First-principles data

RhPt2Zn3 (space group P4/mmm) | r2SCAN+SOC | electronic DOS in a window of about ±0.2 eV centered on the Fermi energy: 0.209 states/eV per atom
cubic Ti3In (110) (space group Fm-3m), t_film = 6.9 Å | AM05 | electronic DOS in a window of about ±0.2 eV centered on the Fermi energy: 1.431 states/eV per atom | spin polarization P close to the Fermi level: 1.42 %
monoclinic V5Pd (010) (space group C2/m), t_film = 9.1 Å | r2SCAN+SOC | electronic DOS in a window of about ±0.2 eV centered on the Fermi energy: 1.208 states/eV per atom
trigonal TiMo2 (space group P-3m1) | PBEsol | electronic DOS in a window of about ±0.2 eV centered on the Fermi energy: 1.027 states/eV per atom | mean carrier speed at the Fermi energy: 3.974 10⁵ m/s | VRH shear modulus G: 73.54 GPa | Hill-averaged Young's modulus: 198.2 GPa | C11: 313.4 GPa | C12: 163.1 GPa